Computed values

With PBEsol+DMFT, we obtain for Co2YB2 (space group I4/mmm) a theoretical electronic band gap of 0.00 eV.
Calculations on SnInCa (space group P6_3/mmc) (at 2 GPa) with r2SCAN-L yield a theoretical electronic band gap of 0.00 eV.
Calculations on HgAg2GeSOTe2 (space group P1) (+1% biaxial strain in the (001) plane, other dimensions held) with optPBE-vdW yield a theoretical electronic band gap of 0.00 eV.
Calculations on Mg2Ge3ZnO6 (space group Pm) with TPSSh yield a theoretical electronic band gap of 1.88 eV.
Calculations on InB3N2As2 (space group Pmm2) with HSE06+D3 yield a theoretical electronic band gap of 0.52 eV.
With HSE06+D3, we obtain for Nb2O5 (space group P-1) (at 12 GPa) a theoretical electronic band gap of 3.66 eV. In experiments on Nb2O5 (amorphous) at ambient pressure, the band gap is 3.4 eV.
With GGA-PBEsol, we obtain for YBi2S4Cl (space group C2/m) (on the lattice of Bi2InS4Cl) a theoretical electronic band gap of 1.46 eV.
Calculations on AgCsS3 (space group C2/c) (+2% biaxial strain in the (001) plane, other dimensions held) with GW (G0W0 from PBEsol) yield a theoretical electronic band gap of 2.85 eV.
With GGA-PBEsol, we obtain for HfTi2SrO6 (space group P-6m2) (on the lattice of SrAl2HfO6) a theoretical electronic band gap of 0.00 eV.
With HSE, we obtain for ZnBa2F6 (space group I4/mmm) (-3% biaxial strain in the (110) plane, other dimensions held) a theoretical electronic band gap of 7.39 eV.
With HSE, we obtain for MoSnSe4 (space group Imm2) a theoretical electronic band gap of 0.00 eV.
Calculations on VAl12 (space group Im-3) with GGA-PBEsol yield a theoretical electronic band gap of 0.00 eV.
Calculations on Cu2BaO2 (space group I4_1/amd) (+3% uniaxial strain along [001], other dimensions held) with HSE yield a theoretical electronic band gap of 2.94 eV.
With HSE06+D3, we obtain for HfZr3Se12 (space group Cm) (-1.5% uniaxial strain along [010]) a theoretical electronic band gap of 1.02 eV.
Calculations on Cd2Pt2SeTe3 (space group I4/mmm) with HSE yield a theoretical electronic band gap of 0.00 eV.
Calculations on Ta5W3 (space group R32) (+1% uniaxial strain along [0001]) with r²SCAN yield a theoretical electronic band gap of 0.00 eV.
With HSE, we obtain for Ga3Cr (space group I4/mmm) (on the lattice of CrAl3) a theoretical electronic band gap of 0.00 eV.
Calculations on TiRhPdGa (space group F-43m) with LDA yield a theoretical electronic band gap of 0.00 eV.
With GW (G0W0 from r2SCAN), we obtain for CaSrO4 (space group C2/m) a theoretical electronic band gap of 5.35 eV.
With HSE, we obtain for Ni2KTe2 (space group I4/mmm) (remark: doubtful: it relaxed to a cell whose proportions differ from the given one's by over 8%) a theoretical electronic band gap of 0.00 eV.
Calculations on C52H46O4 (space group P-1) (at 1 GPa) with HSE06+D3(BJ) yield a theoretical electronic band gap of 2.55 eV.
With HSE06+D3(BJ), we obtain for C36H22Br3N10 (space group P-1) a theoretical electronic band gap of 0.50 eV.
With HSE06+D3, we obtain for C8H10ClNO (space group P-1) a theoretical electronic band gap of 3.98 eV.
Calculations on HfAg2Rb2Te4 (space group C2/m) with r²SCAN (remark: doubtful: the gap is so narrow that the bands may be crossed or inverted) yield a theoretical electronic band gap of 0.08 eV.